First-principles data

| formula | space group | method | bulk modulus [GPa] |
|---|---|---|---|
| HoAlGe | Cmcm, No. 63 | r2SCAN | 91 |